PBEsol ΔSCF on r2SCAN+rVV10 geometries predicts that a Cl atom (bonded to B; accepting an H bond from N; one of 2 alike) of intact adsorbed BCl3 on aminated monoclinic HfO₂(001) (bridging NH₂: 3.8 nm⁻², bridging OH: 3.8 nm⁻²) (coverage 0.95 × 10¹⁴ cm⁻²) (remark: not checked against measurements; the surface is metastable, as it has a lower form) has a chemical shift ΔE_b of the chlorine 2p3/2 binding energy relative to chlorine bonded to boron in BCl₃ vapour of -3.34 eV.
PBEsol on r2SCAN geometries predicts that Pt on N's site in WN in Pm-3m (remark: not checked against measurements) has an E_sol(Pt) vs. bulk Pt and N₂ of 4.29 eV.
ωB97X-D3(BJ) predicts that gaseous MoCl5(thf) (name: pentachloro(tetrahydrofuran)molybdenum) has a zero-point energy of 3.468 eV.
CCSD(T) with measured sublimation enthalpies and rev-vdW-DF2's formation energy of the solid gives the reaction TiI4(g) + 3 SiH3CH3(g) → TiSi2(s) + SiI4(g) + 3 H2(g) + 3 CH4(g) a ΔH_rxn(298 K) of -1.36 eV.
r2SCAN predicts that a Zn atom (bonded to 4 O; 2.45 Å from the defect) at interstitial H (charge +1; as a hydroxyl; nearest metals Zn at 2.3 Å, Zn at 2.4 Å, Zn at 2.5 Å, In at 2.6 Å and Zn at 2.7 Å) in amorphous In-Zn oxide (In:Zn = 1:2) (remark: such values missed their lab check; a learned potential made the glass; includes a lasting rearrangement of the glass) has an electric quadrupole interaction constant C_Q(⁶⁷Zn) of 14.3 MHz and a quadrupole asymmetry parameter η of 0.68.
HSE06 predicts that a Ru interstitial defect (Ruᵢ) in 4H-silicon carbide (4H polytype, charge -1, spin 1/2, about C1 symmetry, nucleus: Ru with 4 C at 2.00 to 2.17 Å and 6 Si at 2.16 to 2.48 Å, part of the defect and with the most spin) has a Voronoi spin population of the atom of 0.350 electrons, a site-projected net spin of s character (PAW sphere) of 0.001 electrons, a site-projected net spin of p character (PAW sphere) of 0.009 electrons and an atomic d spin population ρ_d (PAW sphere) of 0.322 electrons.
TASK on r2SCAN geometries predicts that InP (F-43m) with Sc on 3.12% of the In sites (6.1×10²⁰ cm⁻³) (periodic array of neutral dopants, at the undoped r2SCAN+rVV10 lattice, no spin-orbit coupling) (remark: not checked against measurements) has a host-core-aligned shift of the valence band maximum (VBM) with doping of -0.070 eV, an unfolded spectral weight of the valence band maximum of 96 %, an atom-projected weight of Sc at the valence band edge E_V of 2.2 %, a change in CBM energy due to doping, with the host atom cores as reference of 0.059 eV, a fraction of spectral weight preserved at the conduction band edge of 95 % and a Sc character at the bottom of the conduction band of 0.1 %.
r2SCAN predicts that P on Te's site next to a vacancy of Cd in zinc-blende CdTe in F-43m (charge -2, C3v symmetry, local vibrational mode: the 2nd highest of 2) (remark: may lie within the host's longitudinal optical band) has a harmonic vibrational frequency of 164 cm^-1 and a harmonic frequency calculated in the 64-atom host supercell with one k-point of 164 cm^-1.
rev-vdW-DF2 predicts that a van der Waals heterostructure of monolayer PtSe₂ on polar monolayer Ga₂S₃ (α-In₂Se₃ structure) (1×1 on 1×1 unit cells, mismatch taken up by the polar layer, its dipole directed away from PtSe₂, which is on the side with sixfold coordination) (remark: not checked against measurements; sensitive to the choice of valence shells) has an interlayer cohesive energy of 19.87 meV/Å^2 and an interlayer separation measured between the facing planes of atoms of 2.780 angstrom.
DD-PBE0 on HSE06 geometries predicts that Li on Ga's site next to interstitial F in wurtzite GaN in P63mc (charge -2, spin 1/2, about Cs symmetry, nucleus: Ga with 4 N at 1.95 to 1.97 Å, 2.66 Å from the atom with the most spin) (remark: the isotropic part lacks core polarization) has a gallium-69 contact hyperfine constant of -28.8 MHz and an axial hyperfine coupling constant b of ⁶⁹Ga (with A∥ = a + 2b) of 0.87 MHz.
HSE06 ΔSCF on r2SCAN+rVV10 geometries gives a surface Si atom (bonded to 4 Si, and to O of the adsorbate; level with the adsorbate-free surface's top heavy atom) beside intact adsorbed EtOH on bare Si(111), with adatoms and rest atoms (2×2) (coverage 0.65 × 10¹⁴ cm⁻²) (remark: the real surface's full reconstruction is left out) a binding energy E_b of the silicon 2p3/2 level with respect to the vacuum level of the surface without adsorbates (calibrated to one measured line) of 105.34 eV and a Si 2p3/2 CLS relative to the substrate component of 1.24 eV.
r2SCAN+rVV10 gives the band of the antisymmetric C-H stretch of CH3 bonded to C (mixed with the C-H stretch of CH bonded to two C and two Mo; one mode per cell) at the reacting site after the step Pt(MeCp)Me3 → Pt(MeCp)Me2* + Me* on bare Mo(110) (1.1 nm² cell) (remark: not checked against measurements; other bonds also changed, which the equation doesn't show; the product may have lower forms) an IR intensity per cell from the dynamic dipole normal to the surface of 0.3 km/mol.
r2SCAN+rVV10 gives HBr adsorption on AlN(10-10) bearing Al–NH₂ and N–H terminations, one per top atom (coverage 1.08 per nm², reacted: split into Br (unbound) and H (on N), 1 Br-H bond opened) (remark: not checked against measurements; other products may be lower) a reactive adsorption energy from the gas (negative if exothermic) of -1.68 eV.
r2SCAN predicts that Bi on Al's site in InAl3P4 in P-43m (an ordered alloy) has a Bader charge on Bi for defect charge state q = +2 of 0.82 e, a Bader charge on Bi for defect charge state q = +1 of 0.84 e and a Bader charge on Bi for defect charge state q = 0 of 0.86 e.
DD-PBE0 predicts that amorphous indium zinc oxide (1:5 In:Zn) with one O replaced by Cl (O site originally coordinated by four Zn atoms at 1.94, 1.94, 2.03 and 2.14 Å) (remark: a learned potential made the glass; not checked against measurements; one site in one model; includes a lasting rearrangement of the glass) has an O-vacancy filling reaction energy vs. ½Cl₂ (q_empty = +2, q_filled = +1, E_F at CBM, favorable below zero) of -2.20 eV.
r2SCAN with HSE06 band edges gives a Ru-on-Ga substitution (Ru_Ga) in gallium arsenide (GaAs) (remark: unreliable, as a larger cell changes the relaxation energy greatly) a reorganisation energy λ for electron capture by a centre of charge +1 of 0.20 eV.
r2SCAN+rVV10 gives initially bare Si0.5Ge0.5(100), with buckled dimers (p(2×2)), after adsorbing 4.9 Cl per nm² (1.23 nm² cell) (remark: one random arrangement of the alloy) a Bader charge state (average net charge) of newly added Cl attached to 1 Si of -0.76 e and a mean Cl-Si bond length for added chlorine bonded to 1 Si of 2.061 angstrom.
DD-r2SCAN + one-dimensional multiphonon theory with HSE06 coupling gives a Rh-on-Ga substitution (Rh_Ga) in CuAu-type GaInAs₂ (μ_tot(q = +1) = 1 μB, μ_tot(q = 0) = 2 μB) (remark: the spin is unsure; other routes probably dominate; depends on where the coupling is taken; such values missed their lab check badly, and real capture can be far faster) a direct non-radiative multiphonon capture cross-section for electrons at 300 K, defect initially in charge state +1 of 5.9e-22 cm².
binary-encounter-Bethe (BEB) theory on G0W0 levels//ωB97X-D3(BJ) gives gaseous GaClBr (name: bromochlorogallium) (remark: not checked against measurements) a Maxwellian-averaged ionization rate coefficient at an electron temperature of 2 eV of 3.5e-16 m³/s, a Maxwellian-averaged ionization rate coefficient at an electron temperature of 3 eV of 2.8e-15 m³/s, a Maxwellian-averaged ionization rate coefficient at an electron temperature of 5 eV of 1.8e-14 m³/s and a Maxwellian-averaged ionization rate coefficient at an electron temperature of 10 eV of 8.5e-14 m³/s.
HSE06 on r2SCAN+rVV10 geometries gives orthorhombic Pca2_1 HfO₂ with La and Si on 12.5% and 6.25% of the cation sites and compensating V_O on 3.12% of the O sites (fully relaxed at zero stress, one Hf₂₆La₄Si₂O₆₂ special quasirandom structure, uniform switching path that exchanges the polar and spacer layers) a calculated E_g (at the transition state) of 5.66 eV.
optB88-vdW on rev-vdW-DF2 geometries predicts that an ordered monolayer of the sulfonic acid C12H26O3S (R-SO3H → RSO3* + ½ H2, R = dodecyl) on bare Ag(111) (4.63 molecules per nm², 1 per cell) (remark: not checked against measurements; noisy by about 0.05 eV) has a work function of the bare surface of 4.80 eV.
PBEsol on r2SCAN geometries predicts that Mn diffusion by exchange with a vacancy in hexagonal rhenium (Re) in P6₃/mmc (on the Re sublattice, in a pair with one Re vacancy) (remark: the same calculation in r2SCAN missed its lab check on differences between solutes) has a Q with thermal equilibrium vacancies of 5.03 eV and a Q at fixed vacancy concentration of 1.54 eV.
ωB97M-V/SMD//B3LYP-D4 predicts that F⁻ attack on a Si(OH)₂F-OSiH₃ cluster representing SiO₂ with Si–O bond rupture in aqueous medium (4 extra explicit H2O, [etchant] = 1 M, associative pathway) (remark: this method missed its lab check) has a ΔG‡ at 25 °C (maximum rise in G from the reactants or any prior minimum) of 62.1 kJ/mol, a log10 of the Eyring rate constant per bond (s⁻¹) at 25 °C and 1 M etchant of 1.9 and a common logarithm of the per-bond second-order rate constant k_2 in L mol⁻¹ s⁻¹ (Eyring theory, 25 °C, infinite dilution) of 2.6.
CCSD(T)//ωB97X-D3(BJ) predicts that dissociative electron attachment to gas-phase Cr(CO)₄ producing Cr(CO)₃⁻ and CO (remark: not checked against measurements; some of this molecule's thresholds have a large triples correction; a ground state's spin is unsure) has a thermochemical threshold at 0 K of 0.63 eV.
r2SCAN gives a Zn atom (bonded to 3 O and 1 H; to 4 O without the defect; 1.68 Å from the defect) at an O vacancy holding one H (charge +1; as H on metal; the missing O was bonded to 4 Zn; nearest metals Zn at 2.0 Å, Zn at 2.0 Å, Zn at 2.9 Å, Zn at 2.9 Å and Zn at 3.3 Å) in amorphous phase of In-Ga-Zn-O with 1:3:6 cation stoichiometry (remark: not checked against measurements; a learned potential made the glass; without the cell's charged background, about 0.2 eV higher per unit of positive charge; with the core hole its sign may differ) a Zn 1s XPS binding energy shift (initial-state approximation) referenced to the mean of all Zn sites in the defect-free film of 0.40 eV and an initial-state Zn 1s core-level shift (CLS) from the same atom's binding energy in the pristine structure of 0.63 eV.
r2SCAN gives the O–Si complex (O_N–Si_B) in h-boron nitride in P6₃/mmc (defect charge -2, point-group symmetry C1, measured lattice constants) a smallest bond length r(O–B) at the defect centre of 1.347 angstrom and a net spin magnetic moment of 0 μ_B.
r2SCAN on HSE06 geometries predicts that the Cl–O complex (Cl_O–Oᵢ) in baddeleyite (zirconia) (charge -2, spin 1/2, on the O site with 3 Zr at a mean 2.09 Å, about C1 symmetry, nucleus: Zr with 6 O at 2.11 to 2.28 Å and 1 Cl at 2.48 Å, with the most spin) (remark: hardly checked against measurements for such a metal; the orbital term is left out, and may be large; the isotropic part lacks core polarization; in a test radical the isotropic part was over 25% off the all-electron value) has an anisotropic component (A∥ − A_iso)/2 of the ⁹¹Zr hyperfine tensor of 8.87 MHz.
ωB97M-V//r2SCAN+rVV10 predicts that SiMe3Cl adsorbed on fluorinated hexagonal La2O3(0001), with 15.0 F per nm² (molecular adsorption, coverage 0.83 nm⁻²) (remark: not checked against measurements; one of several forms of this termination; the surface is metastable, as it has a lower form) has an adsorption energy (negative if bound) of -0.71 eV.
rev-vdW-DF2 gives inward diffusion of B at the Al-terminated gamma-TiAl(110) surface (indices of the four-atom cell, 1.5 B atoms/nm², from its most stable site up to 2.15 Å deep to that 2.15 to 5 Å deep) (remark: not checked against measurements; a whole plane shifted sideways, so it may depend on the slab's size) an overall energy barrier without zero-point correction of 2.19 eV, a change in the energy barrier on including zero-point energy of -0.04 eV and a pre-exponential factor at 300 °C of 1e+13 s⁻¹.
r2SCAN predicts that interstitial B at the Σ3 (111)[1-10] symmetric tilt grain boundary in CsCl-type RuAl (most stable interstitial site that displaces no host atom, one solute atom per 0.62 nm²) (remark: not checked against measurements) has a ΔE for moving the solute from an interstitial site in bulk RuAl to the segregation site (negative = downhill) of 0.14 eV.
HSE06 ΔSCF on r2SCAN geometries gives an In atom (with a share of the trapped electrons; neighbours O at 2.20, 2.22, 2.27, 2.30 and 2.44 Å; nearest metal Ga at 2.93 Å; 2.07 Å from the defect) at an O vacancy (charge 0; the missing O was bonded to 1 In and 2 Ga; nearest metals Ga at 1.5 Å, In at 2.1 Å, Ga at 2.1 Å, In at 3.0 Å and In at 3.5 Å) in amorphous InGaO_x (In/Ga = 2/1) (remark: not checked against measurements; a learned potential made the glass) an In 3d XPS binding energy shift vs. the mean over In atoms in the defect-free film of 0.03 eV.
HSE06 on r2SCAN geometries predicts that an In atom (with a share of the trapped electrons; neighbours O at 2.16, 2.23 and 2.29 Å; nearest metal Zn at 2.89 Å; 2.73 Å from the defect) at interstitial H (charge -1; as a hydroxyl; nearest metals Zn at 2.5 Å, Zn at 2.6 Å, Ga at 2.7 Å, In at 2.7 Å and In at 2.8 Å) in amorphous In-Ga-Zn oxide (In:Ga:Zn = 5:1:6) (remark: such values missed their lab check, which had only other elements; a learned potential made the glass; it may ionize in a larger cell; metals trap two of the electrons, and in HSE06 such forms are almost never as stable as charge +1; includes a lasting rearrangement of the glass; the sign means little, as η is near 1) has a ¹¹⁵In C_Q of 251 MHz and a quadrupole asymmetry parameter η of 0.90.